r²SCAN+rVV10 run on HgZnBr4 [I-4] finished: average volume per atom = 30.7 Å^3/atom
r²SCAN+U run on Mo12Fe7CoO48 [P1] finished: shear modulus μ = 28 GPa, Young's modulus = 59 GPa